1. pristine (101) facet of anatase TiO2, C atom (bonded to 2 H, C and Al, and to Ti of the surface) of intact adsorbed AlEt3, coverage 0.86 per nm²: PBEsol ΔSCF on r2SCAN+rVV10 geometries (remark: not checked against measurements; at best metastable, as a reacted form is lower) C 1s binding energy minus that of C with bonds to 2 H, C and Al in triethylaluminium vapour -0.63 eV
2. bare (-111) surface of monoclinic HfO2, C atom (bonded to 3 H and C; one of 4 alike) of intact adsorbed Si(OEt)4, coverage 0.76 per nm²: r2SCAN ΔSCF on r2SCAN+rVV10 geometries (remark: not checked against measurements) ΔEB(C 1s) versus C bonded to 3 H and C in Si(OEt)4 vapour 0.01 eV, initial-state part of the C 1s shift (relative to C bonded to 3 H and C in gaseous Si(OEt)4) 1.03 eV, final-state (screening) part of the C 1s shift (relative to C bonded to 3 H and C in gaseous Si(OEt)4) -1.02 eV
3. clean TiN(100), C atom (in C4H10N; bonded to 3 H and C; one of 3 alike) of the adsorbed product of the step SiH2(NHtBu)2 → SiH2(NHtBu)* + NHtBu*, coverage 0.86 per nm²: r2SCAN ΔSCF on r2SCAN+rVV10 geometries (remark: not checked against measurements; the program warned about the relaxation's electronic state; the product may have lower forms; the hole is probably overscreened in this small cell) core-level C 1s binding-energy shift (relative to C bonded to 3 H and C in gaseous SiH2(NHtBu)2, after adding the adsorbate-free surface's work function) -1.51 eV, final-state (screening) part of the C 1s shift (relative to C bonded to 3 H and C in gaseous SiH2(NHtBu)2, after adding the adsorbate-free surface's work function) -1.69 eV
4. bare Ir(111) slab, C atom (in C14H17Ru; bonded to H and C, and to 2 Ir of the surface) of reacted Ru(EtCp)2 (split into C14H17Ru (on Ir) and H (on Ir)), coverage 0.98 per nm²: PBEsol ΔSCF on r2SCAN+rVV10 geometries (remark: not checked against measurements; other products may be lower) core-level C 1s binding-energy shift (relative to C bonded to H, 2 C and Ru in gaseous Ru(EtCp)2, the lower in binding energy of 2 such, after adding the adsorbate-free surface's work function) -0.39 eV
5. gaseous isobutene, C atom (bonded to 3 H and C; one of 2 alike), isolated molecule: all-electron r2SCAN ΔSCF on r2SCAN+rVV10 geometries XPS chemical shift of C 1s vs. C bonded to 4 H in CH4(g) -0.14 eV
6. surface-hydroxylated (0001) α-Al2O3 (areal density of bridging OH = 15.3 nm⁻²), C atom (in C4H13AlN; bonded to 3 H and C) of the adsorbed product of the step O-H* + AlH3(NEtMe2) → O-AlH2(NEtMe2)* + H2, coverage 0.73 per nm²: HSE06 ΔSCF on r2SCAN+rVV10 geometries (remark: not checked against measurements; the product may have lower forms) core-level C 1s binding-energy shift (relative to C bonded to 3 H and C in gaseous AlH3(NEtMe2)) -1.50 eV
7. clean C54 TiSi2(001) surface, C atom (in C6H7; bonded to H and 2 C, and to Ti of the surface; one of 4 alike) of reacted Pt(MeCp)Me3 (split into C3H9Pt (on Si and Ti) and C6H7 (on Ti)), coverage 0.64 per nm²: PBEsol ΔSCF on r2SCAN+rVV10 geometries (remark: not checked against measurements; the thin slab distorts; the surface is metastable, as it has a lower form; other products may be lower) core-level C 1s binding-energy shift (relative to C bonded to H, 2 C and Pt in gaseous Pt(MeCp)Me3, a mean over 4 such atoms, after adding the adsorbate-free surface's work function) -1.90 eV
8. 0.25 ML O(hcp)/Ru(0001)-(2×2), C atom (bonded to 2 H, N and C; C-N 1.47 Å, C-C 1.52 Å; one of 2 alike) of intact adsorbed SiH2(NEt2)2, coverage 0.57 per nm²: r2SCAN ΔSCF on r2SCAN+rVV10 geometries (remark: not checked against measurements; partly dissociated, with a bond stretched by over 18%; at best metastable, as a reacted form is lower; a bond of the surface opens) core-level C 1s binding-energy shift (relative to C bonded to 2 H, N and C in gaseous SiH2(NEt2)2, after adding the adsorbate-free surface's work function) -0.49 eV, initial-state part of the C 1s shift (relative to C bonded to 2 H, N and C in gaseous SiH2(NEt2)2, after adding the adsorbate-free surface's work function) 1.23 eV, final-state (screening) part of the C 1s shift (relative to C bonded to 2 H, N and C in gaseous SiH2(NEt2)2, after adding the adsorbate-free surface's work function) -1.72 eV
9. gaseous tetrakis(isocyanato)silane (Si(NCO)4), C atom (bonded to O and N; one of 4 alike), isolated molecule: all-electron r2SCAN ΔSCF on r2SCAN+rVV10 geometries XPS chemical shift of C 1s vs. C bonded to 4 H in CH4(g) 4.75 eV
10. α-cristobalite SiO2(101) with 2.4 OSiMe3 and 2.4 OH per nm², C atom (in a molecule with no bond to the surface; bonded to 2 H, N and C; one of 4 alike) of intact adsorbed Hf(NEtMe)4, coverage 0.61 per nm²: HSE06 ΔSCF on r2SCAN+rVV10 geometries (remark: not checked against measurements; one of several forms of this termination) C 1s chemical shift referenced to the carbon atom bonded to 2 H, N and C in the free tetrakis(ethylmethylamido)hafnium molecule -0.65 eV
11. β-Si3N4(0001) (6.0 NH2/nm², 6.0 NH/nm²), C atom (in a molecule with no bond to the surface; bonded to 2 C and 2 Co) of intact adsorbed dicobalt hexacarbonyl tert-butylacetylene, coverage 0.67 per nm²: PBEsol ΔSCF on r2SCAN+rVV10 geometries (remark: not checked against measurements; less sure, as electrons probably drifted into a level that the hole pulls down) core-level C 1s binding-energy shift (relative to C bonded to 2 C and 2 Co in gaseous CCTBA) -1.02 eV
12. Mo(110), with half a layer of O in threefold hollows (2×1), C atom (in C9H24N3Zr; bonded to 2 H, N, C and Zr) of reacted Zr(NEtMe)4 (split into C9H24N3Zr (on Mo and O) and C3H8N (on Mo)), coverage 0.55 per nm²: RPBE ΔSCF on r2SCAN+rVV10 geometries (remark: not checked against measurements; other products may be lower) core-level C 1s binding-energy shift (relative to C bonded to 2 H, N and C in gaseous Zr(NEtMe)4, after adding the adsorbate-free surface's work function) 0.14 eV
13. (111)-oriented bixbyite In2O3 with a bare surface, C atom (bonded to 2 H, C and S) of intact adsorbed EtSH, coverage 0.56 per nm²: r2SCAN ΔSCF on r2SCAN+rVV10 geometries (remark: not checked against measurements; at best metastable, as a reacted form is lower) C 1s CLS relative to C bonded to 2 H, C and S in gas-phase ethanethiol -0.27 eV, initial-state part of the C 1s shift (relative to C bonded to 2 H, C and S in gaseous EtSH) 1.25 eV, final-state (screening) part of the C 1s shift (relative to C bonded to 2 H, C and S in gaseous EtSH) -1.52 eV
14. hydroxylated β-Ga2O3(010), with 5.8 terminal OH and 5.8 bridging OH per nm², C atom (in C4H10GaO3; bonded to 2 H, C and Ga; C-C 1.54 Å, C-Ga 1.97 Å) of the adsorbed product of the step O-GaEt2* + O3 → O-GaEt(CH2CH2-OOOH)* (earlier: GaEt3 binds at O-H and loses Et as C2H6), coverage 0.73 per nm²: PBEsol ΔSCF on r2SCAN+rVV10 geometries (remark: not checked against measurements; the product may have lower forms) C 1s CLS relative to C bonded to 2 H, C and Ga in gas-phase TEGa -1.02 eV
15. bare Cu(111) slab, C atom (bonded to O and Ni) of intact adsorbed Ni(CO)4, coverage 1.14 per nm²: RPBE ΔSCF on r2SCAN+rVV10 geometries (remark: not checked against measurements) C 1s BE shift (adsorbate-free surface WF added, ref. C bound to O and Ni in Ni(CO)4 gas) -2.63 eV
16. clean MgO(100), C atom (bonded to O and Co; one of 2 alike) of intact adsorbed CoCp(CO)2, coverage 0.71 per nm²: r2SCAN ΔSCF on r2SCAN+rVV10 geometries (remark: not checked against measurements; less sure, as electrons probably drifted into a level that the hole pulls down) core-level C 1s binding-energy shift (relative to C bonded to O and Co in gaseous CoCp(CO)2) -0.32 eV, final-state (screening) part of the C 1s shift (relative to C bonded to O and Co in gaseous CoCp(CO)2) -1.02 eV
17. clean AlN(10-10), C atom (in C2H5; bonded to 3 H and C) of reacted GaEt3 (split into C4H10Ga (on Al and N) and C2H5 (on Al)), coverage 1.08 per nm²: HSE06 ΔSCF on r2SCAN+rVV10 geometries (remark: not checked against measurements; other products may be lower) shift in carbon 1s binding energy from that of carbon bonded to 3 H and one C in gaseous triethylgallium (TEG) -1.04 eV
18. bare Ta(110), C atom (in C5H5Ru; bonded to H, 2 C and Ru; one of 5 alike) of the adsorbed product of the step RuCp2 → Ru(C5H5)* + C5H5*, coverage 0.81 per nm²: RPBE ΔSCF on r2SCAN+rVV10 geometries (remark: not checked against measurements; the product may have lower forms) EB(C 1s) + Φ(adsorbate-free surface) − EB(C 1s, C bonded to H, 2 C and Ru in RuCp2 gas) -1.10 eV
19. amorphous Ta2O5 with 4.7 OH groups/nm², C atom (in C8H19N2Ta; bonded to 3 H and C; one of 5 alike) of the adsorbed product of the step O-H* + O-Ta(NtBu)(NEt2)2* → (O)2Ta(NtBu)(NEt2)* + HNEt2 (earlier: Ta(NtBu)(NEt2)3 binds at O-H and loses NEt2 as HNEt2), coverage 0.79 per nm²: r2SCAN ΔSCF on r2SCAN+rVV10 geometries (remark: not checked against measurements; one small patch, and a learned potential made the glass; the surface is metastable, as it has a lower form; the product may have lower forms) core-level C 1s binding-energy shift (relative to C bonded to 3 H and C in gaseous Ta(NtBu)(NEt2)3, C-C 1.53 Å) -0.59 eV, initial-state part of the C 1s shift (relative to C bonded to 3 H and C in gaseous Ta(NtBu)(NEt2)3, C-C 1.53 Å) 0.02 eV, final-state (screening) part of the C 1s shift (relative to C bonded to 3 H and C in gaseous Ta(NtBu)(NEt2)3, C-C 1.53 Å) -0.61 eV
20. bare RuAl(110), C atom (bonded to 3 H and Si; one of 3 alike) of intact adsorbed SiMe3(OMe), coverage 1.00 per nm²: PBEsol ΔSCF on r2SCAN+rVV10 geometries (remark: not checked against measurements; at best metastable, as a reacted form is lower; the hole is probably overscreened in this small cell; a charge-transfer final state, so the main line may lie higher) core-level C 1s binding-energy shift (relative to C bonded to 3 H and Si in gaseous SiMe3(OMe), after adding the adsorbate-free surface's work function) 0.15 eV
21. hydroxylated (-111) face of monoclinic-phase ZrO2 bearing 4.5 bridging OH groups per square nanometer, C atom (in C9H17N2O3Zr; bonded to 3 H and N; one of 3 alike) of the adsorbed product of the step O-Zr(C5H5)(NMe2)2* + O3 → O-Zr(C5H5)(NMe2)(NMeCH2-OOOH)* (earlier: ZrCp(NMe2)3 binds at O-H and loses NMe2 as HNMe2), coverage 0.75 per nm²: r2SCAN ΔSCF on r2SCAN+rVV10 geometries (remark: not checked against measurements; the product may have lower forms) ΔBE(C 1s) relative to C bound to 3 H and N in CpZr(NMe2)3 vapor -0.87 eV, initial-state part of the C 1s shift (relative to C bonded to 3 H and N in gaseous ZrCp(NMe2)3) 0.33 eV, ΔBE_fs of C 1s referenced to C bonded to 3 H and N in gaseous ZrCp(NMe2)3 -1.20 eV
22. W(110)-(2×1)-O (θ = 1/2, 3-fold hollow sites), C atom (in CH3; bonded to 3 H, and to 3 W of the surface) of the adsorbed product of the step AlMe3 → AlMe2* + Me*, coverage 0.88 per nm²: PBEsol ΔSCF on r2SCAN+rVV10 geometries (remark: not checked against measurements; the product may have lower forms) C 1s CLS (reference: C bonded to 3 H and Al in TMAl gas, WF of the adsorbate-free surface added) -0.38 eV
23. zinc-blende GaAs [F-43m], C on As's site next to Se on As's site, charge 0, atom: C with 4 Ga at 2.02 to 2.06 Å, part of the defect: r2SCAN ΔSCF (remark: such values missed their lab check; one k-point can split like atoms by about 0.3 eV) ΔEB(C 1s) relative to C_As (q = -1) 0.29 eV, initial-state component of the C 1s XPS chemical shift, referenced to carbon substituting for arsenic in the -1 charge state 0.29 eV, final-state component of the C 1s CLS (vs. C_As with q = -1) 0.00 eV
24. GaN (10-10) face with all top gallium sites singly occupied by OH and all top nitrogen sites singly occupied by hydrogen, C atom (in C3H9Si; bonded to 3 H and Si; one of 3 alike) of reacted SiMe3Cl (split into C3H10OSi (with OH from the slab, with no bond to the surface) and Cl (on Ga)), coverage 1.01 per nm²: PBEsol ΔSCF on r2SCAN+rVV10 geometries (remark: not checked against measurements; other products may be lower) C 1s BE shift referenced to C attached to 3 H and one Si in chlorotrimethylsilane vapor -1.41 eV